DFT results

HSE06 on r2SCAN+rVV10 geometries run on vacancy-compensated La-doped Pca2₁ ZrO2, La on 6.25% of cation sites and vacancies on 1.56% of O sites, (111) film at -3% biaxial strain, one quasi-random Zr30La2O63 cell, uniform polarization reversal with oxygen crossing the cation planes, through Pbcm finished: calculated energy band gap (at the transition state) = 4.67 eV
transition-state theory on HSE06-D3(BJ)//r2SCAN+rVV10 with a ωB97M-V cluster correction run on Si(001) 2x1 (rest of the surface covered with H), reaction F* + H* → HF(g) (recombinative desorption) at facing atoms of two dimer rows (Si-F and Si-H), 2.36 nm² cell (remark: r2SCAN+rVV10 missed its lab check on barriers) finished: log₁₀ k at 400 °C (barrier crossing, k in s⁻¹) = -12.8, log₁₀ k at 600 °C (barrier crossing, k in s⁻¹) = -6.8, log₁₀ k at 800 °C (barrier crossing, k in s⁻¹) = -3.0, log₁₀ k at 1000 °C (barrier crossing, k in s⁻¹) = -0.4
DD-r2SCAN run on α-quartz SiO2, V_O-C_Si, net spin 0 μB at charge +2 and 1 μB at charge +1, in a metastable form at charge +1 (remark: one charge is never the lowest (negative U); an unsure charge correction; such barriers missed their lab check, and real ones can be far lower) finished: classical activation energy for hole capture at charge +1, from the CC diagram = 1.20 eV, Marcus hole-capture barrier, q = +1 = 1.20 eV
DD-RSH-CAM run on cubic ordered AlSb0.125As0.875 (No. 216), point defect Cr_Al, an ordered alloy, on the 16e site with 3 As + 1 Sb neighbours at a mean 2.49 Å (remark: this charge state isn't settled) finished: closest chromium–arsenic distance, charge state +1 = 2.49 Å, Cr off-site displacement, q = +1 = 0.17 Å, closest chromium–arsenic distance, charge state 0 = 2.50 Å, Cr off-site displacement, q = 0 = 0.20 Å, closest chromium–arsenic distance, charge state -1 = 2.53 Å, Cr off-site displacement, q = -1 = 0.19 Å
r2SCAN with a full core hole run on amorphous In-Ga-Zn-O (In:Ga:Zn = 2:1:2), O atom (neighbours Ga at 1.93 Å (which has 5 O), Zn at 2.00 Å (4 O), In at 2.10 Å (5 O)), defect-free, quenched sample 7, 1 eV broadening, energy scale calibrated to ZnO's measured peak (remark: such values missed their lab check; a learned potential made the glass) finished: E_onset (O K-edge, σ = 0.25 Mb) = 531.70 eV, O K-edge absorption centroid position in the 528–548 eV window = 538.68 eV, oxygen K-edge absorption peak energy (1st of 3 peaks) = 534.1 eV, absorption peak position E_peak at the O K edge (peak 2 of 3) = 538.1 eV, O K-edge XANES peak position (peak 3 of 3) = 540.4 eV
r²SCAN run on a-In-Ga-O (cation ratio In:Ga = 1:5), O atom (bonded to 3 Ga; 2.94 Å from the defect) at an O vacancy holding one H (charge +1; as H on metal; the missing O was bonded to 1 In and 2 Ga; nearest metals Ga at 1.7 Å, Ga at 1.8 Å, In at 2.6 Å, Ga at 3.3 Å and In at 3.7 Å) (remark: not checked against measurements; a learned potential made the glass; without the cell's charged background, about 0.2 eV higher per unit of positive charge; with the core hole its sign may differ) finished: O 1s binding energy shift in the initial-state approximation, relative to the O mean in the pristine film = 0.38 eV, ΔEB(O 1s, initial state) with respect to the same site in the defect-free cell = 0.05 eV
PBEsol ΔSCF on r2SCAN+rVV10 geometries run on aminated (001)-oriented monoclinic HfO2 with surface densities of 3.8 nm⁻² for bridging NH2 and 3.8 nm⁻² for bridging OH, surface Hf atom (bonded to 5 O and N, and to O of the adsorbate; 1.2 Å below the adsorbate-free surface's top heavy atom) beside intact adsorbed EtOH, coverage 0.95 per nm² (remark: its lab check passed, but had no case like this; the surface is metastable, as it has a lower form; its calibration, in a metal, may not carry over; less sure for a transition metal in a compound) finished: Hf 4f7/2 BE (vs. E_vac of the adsorbate-free surface, one-point calibration to experiment) = 20.27 eV
r²SCAN run on amorphous In-Ga-Zn-O (In:Ga:Zn = 3:1:1), Ga atom (bonded to 4 O; 2.65 Å from the defect) at interstitial H (charge +1; as a hydroxyl; nearest metals In at 2.6 Å, Ga at 2.7 Å, In at 2.7 Å, In at 2.9 Å and In at 3.0 Å) (remark: such values missed their lab check; a learned potential made the glass) finished: ⁷¹Ga QCC (C_Q) = -12.8 MHz, quadrupolar asymmetry parameter ηQ = 0.88
DD-PBE0 on HSE06 geometries run on wurtzite GaN, Fe_Ga-B_Ga, charge +1, spin 3, about C1 symmetry, nucleus: Ga with 4 N at 1.93 to 1.95 Å, 5.5 Å from the atom with the most spin (remark: a state with opposed spins is lower; not HSE06's ground state) finished: CQ(⁶⁹Ga) = 12.7 MHz, Voronoi atomic spin population ρ = -0.004 electrons
RPBE//rev-vdW-DF2 run on H2* → 2 H* on EtCp-precovered Rh(211) (2.2 EtCp/nm²), 1.78 nm² cell (remark: the layer rearranges into a higher form than its reference, and a lower one may exist; the search may have missed a lower arrangement of the layer) finished: reverse barrier referenced to the products adsorbed separately = 0.93 eV, Ea,app (from the gas-phase reactant) = 0.31 eV
rev-vdW-DF2 run on reaction Ni(Me-amd)2* → Ni(Me-amd)* + Me-amd* on Ni/Si-terminated NiSi(111) precovered with 2.6 H per nm², 1.54 nm² cell, Me-amd: N,N'-dimethylacetamidinate (remark: the saddle has no imaginary mode on a rigid slab) finished: stretched Ni-N bond length in the TS geometry (bond breaking) = 2.20 Å, net atomic Bader charges summed over the adsorbate in the transition state = -1.54 e, zero-point energy contribution to the forward activation barrier = -0.02 eV
PBEsol on HSE06 geometries run on 4H-SiC, Mg_Si-B_Si, 4H polytype, charge +1, spin 1, on the quasi-cubic site of Si and the quasi-cubic site of Si, about C1 symmetry, nucleus: Mg with 4 C at 2.15 to 2.29 Å, part of the defect, 2.15 Å from the atom with the most spin (remark: the sign means little, as η is near 1) finished: CQ(²⁵Mg) = -3.07 MHz
r2SCAN+rVV10 run on Te_S–V_S complex with the vacancy across the layer in free-standing monolayer 2H-MoS2 (remark: such values missed their lab check) finished: (+/0) charge transition level above the VBM = -0.23 eV, (+/0) charge transition level below the CBM = 2.00 eV, vacuum-referenced (+1/0) charge transition level = -6.39 eV, (0/-) charge transition level above the VBM = 1.55 eV, (0/-) charge transition level below the CBM = 0.22 eV, vacuum-referenced (0/-1) charge transition level = -4.61 eV
RPBE//rev-vdW-DF2 run on Ir(hfac)(CO)2 adsorbed on Ir(211) precovered with 5.5 H per nm², 1.82 nm² cell, hfac: hexafluoroacetylacetonate (remark: the same calculation in rev-vdW-DF2 missed its lab check on clean surfaces) finished: adsorption energy ΔE_ads (exothermic negative) = -0.20 eV
HSE run on α-Al2O3 (No. 167), point defect Ir_i, charge +2, spin 1/2, about Ci symmetry, nucleus: O with 4 Al at 1.88 to 2.08 Å and 1 Ir at 2.22 Å, 2.22 Å from the atom with the most spin, mean of 2 alike finished: ¹⁷O isotropic hyperfine coupling constant = -115 MHz, A_dip(¹⁷O) (A∥ = A_iso + 2A_dip) = -25.7 MHz, ¹⁷O quadrupolar coupling constant CQ = 1.92 MHz, electric field gradient asymmetry parameter = 0.34, Voronoi atomic spin population ρ = 0.153 electrons, s-orbital spin population in the atom's PAW sphere = 0.013 electrons
harmonic transition-state theory on optB88-vdW//rev-vdW-DF2 run on reaction Ru(CH3C(CH2)CC(CH2)CH3)(dmpd)* → Ru(dmpd)* + CH3C(CH2)CC(CH2)CH3* on Ru(10-11), dmpd: 2,4-dimethylpentadienyl (remark: the same calculation in rev-vdW-DF2 missed its lab check on barriers) finished: common logarithm of the rate constant of the back reaction in s⁻¹ per site, at 300 °C and unit coverages = 1.4
r2SCAN+rVV10 run on CH3CH2SH on pristine TaC(100), coverage 0.78 per nm², intact finished: shortest interfacial S-Ta bond, adsorbate S to substrate Ta = 2.68 Å, largest S-C bond length change, adsorbed minus free molecule = 0.012 Å
harmonic transition-state theory on RPBE//rev-vdW-DF2 run on Mo(acac)3* ⟶ Mo(CH3C(O)CC(CH3)O)(acac)2* + H* over Mo(110) at a precoverage of 4.6 CH3 nm⁻², 1.75 nm² cell, acac: acetylacetonate (remark: may be too fast, as any rise to the separated fragments isn't counted; the reactant is unbound in this method, so this means little) finished: base-10 logarithm of the forward reaction rate constant in s⁻¹ at 200 °C = 6.2, base-10 logarithm of the forward reaction rate constant in s⁻¹ at 300 °C = 7.5, base-10 logarithm of the forward reaction rate constant in s⁻¹ at 400 °C = 8.3
r2SCAN+rVV10 run on shorted parallel-plate capacitor made of (0001)-oriented WZ Al0.67Sc0.33N and (111)-oriented, titanium-terminated TiN electrodes, 8 cation planes thick, ordered alloy with zigzag chains of the rarer cation, rock-salt TiN strained to fit the film, abrupt single-domain model, polarized from bottom to top, with one added H atom in the layer of cation plane 5 from the bottom, one per 55 Å², neutral cell, planes counted from the interface that the polarization points away from (remark: not checked against measurements; the electrode is strained by up to 5.6%) finished: out-of-plane polar shift between the cation and anion sublattices at cation layer 1 = 0.59 Å, out-of-plane polar shift between the cation and anion sublattices at cation layer 2 = 0.48 Å, out-of-plane polar shift between the cation and anion sublattices at cation layer 3 = 0.47 Å, out-of-plane polar shift between the cation and anion sublattices at cation layer 4 = 0.48 Å, out-of-plane polar shift between the cation and anion sublattices at cation layer 5 = 0.57 Å, out-of-plane polar shift between the cation and anion sublattices at cation layer 6 = 0.59 Å
r2SCAN on HSE06 geometries run on anatase TiO2 (No. 141), point defect Ni_Ti, charge +2, spin 1, about C2 symmetry, nucleus: Ti with 6 O at 1.87 to 2.37 Å, 2.37 Å from the atom with the most spin, mean of 2 alike (remark: not checked against measurements; a lower, rearranged state exists) finished: CQ(⁴⁷Ti) = 32.6 MHz
r2SCAN ΔSCF on r2SCAN+rVV10 geometries run on clean (110) surface of GaAs, Cl atom (bonded to As of the surface) of reacted Cl2 (split into Cl (on As) and Cl (on Ga)), coverage 0.74 per nm² (remark: its lab check passed, but had no case like this; other products may be lower) finished: Cl 2p3/2 BE (vs. E_vac of the adsorbate-free surface, one-point calibration to experiment) = 203.68 eV
PBEsol at r2SCAN's lattice run on cubic BAs (No. 216), C_As-As_B, charge -1, C3v symmetry, local vibrational mode: the highest of 4, 2-fold degenerate (remark: the cell may be too small; may depend on the cell's size and k-points) finished: ω_harm = 856 cm⁻¹
r2SCAN+rVV10 run on reconstructed C54 TiSi2(001) slab with 3.8 O per nm² adsorbed, removal of one surface atom as TiO2(g), 1.57 nm² cell (remark: not checked against measurements; a rebuilt layer, which a real surface needn't reach; an upper bound) finished: E_removal (easiest site found, any ligands from the surface) = 7.27 eV
r2SCAN+rVV10 run on β-Si3N4(0001) functionalized with NH2 at 6.0/nm² and NH at 6.0/nm², band of the antisymmetric N-H stretch of hydrogen-bonded NH2 bonded to Ru and Si (one mode per cell) at the reacting site after the step Ru(dmbd)(CO)3 → Ru(dmbd)(CO)2* + CO (dmbd = 2,3-dimethylbutadiene), 1.5 nm² cell (remark: such values missed their lab check in r2SCAN+rVV10; the product may have lower forms; rough for a hydrogen-bonded group) finished: Morse-corrected vibrational frequency = 3322 cm⁻¹
r2SCAN ΔSCF on r2SCAN+rVV10 geometries run on clean Ge(100)-p(2×2) surface with asymmetric dimers, N atom (bonded to 3 H, and to Ge of the surface) of intact adsorbed NH3, coverage 0.78 per nm² (remark: not checked against measurements) finished: N 1s CLS relative to N coordinated to 3 H in an isolated NH3 molecule = 0.65 eV, initial-state contribution to the nitrogen 1s chemical shift from nitrogen with 3 bonded hydrogen neighbours in NH3 vapour = 3.63 eV, screening term in ΔEB(N 1s) relative to N bound to 3 H in NH3(g) = -2.98 eV
rev-vdW-DF2 run on clean hexagonal La2O3(0001) slab, ordered monolayer of the carboxylic acid C11H5F17O2 (R-COOH → RCOO* + H*, R = 1H,1H,2H,2H-perfluorodecyl, H* on a surface anion) (remark: not checked against measurements; a small difference, which magnifies errors; at one density or more, includes a rearrangement of the surface) finished: reaction energy ΔEr per molecule inserted into the monolayer (from 2.49 to 2.99 molecules/nm², negative if downhill) = -2.0 eV, reaction energy ΔEr per molecule inserted into the monolayer (from 2.99 to 3.74 molecules/nm², negative if downhill) = -3.3 eV
HISS run on ZB InP, point defect Cu_In, net spin 1 μB at charge -1 and 0 μB at charge -2 (remark: such values missed their lab check) finished: 0 K emission peak width (FWHM) for capture of a CBM electron by the -1 charge state = 0.13 eV, photoluminescence linewidth at 0 K for recombination of a valence-band hole with the defect in charge state -2 = 0.12 eV
r2SCAN+rVV10 run on short-circuited Ru/wz-AlN/Ru heterostructure with all layers (0001)-oriented, 8 cation planes thick, hcp Ru strained to fit the film, abrupt single-domain model, with 1/3 N added for each outermost cation at its top interface, polarized toward the top interface, planes counted from the interface that the polarization points away from (remark: not checked against measurements) finished: local density of states at the Fermi energy in cation plane 7 = 0.0019 per eV per cation, local density of states at the Fermi energy in cation plane 8 = 0.014 per eV per cation
r²SCAN run on antipolar orthorhombic (Pbca) ZrO2 with Y on 6.25% of the cation sites and H on 3.12% of the anion sites, stress-free, one quasi-random Zr30Y2O62H2 cell (remark: not checked against measurements) finished: relative energy with respect to the ferroelectric Pca2_1 phase = -6.4 meV per formula unit
HISS run on 2H-AlN, point defect Na_Al, net spin 3 μB at charge +1 and 2 μB at charge 0 (remark: the spin is unsure; such barriers missed their lab check, and real ones can be far lower) finished: Marcus hole-capture barrier, q = 0 = 0.07 eV
r²SCAN run on low-density amorphous InGaZnO4 (5.53 g/cm³), Zn atom (bonded to 4 O; 3.60 Å from the defect) at interstitial H (charge -1; as H on metal; nearest metals Ga at 1.5 Å, Ga at 2.7 Å, Ga at 2.8 Å, Ga at 3.2 Å and Zn at 3.3 Å) (remark: such values missed their lab check; a learned potential made the glass; usually not the lowest form at this charge; includes a lasting rearrangement of the glass) finished: ⁶⁷Zn NQCC (C_Q) = -11.7 MHz, quadrupolar asymmetry parameter ηQ = 0.59
r2SCAN with HSE06 band edges run on hafnon (HfSiO4), point defect Ce_Hf, with the pure elements as reservoirs (remark: not checked against measurements) finished: defect formation energy E^f for a mid-gap Fermi level = 1.18 eV, most stable charge state with the Fermi level at midgap = 0.00 e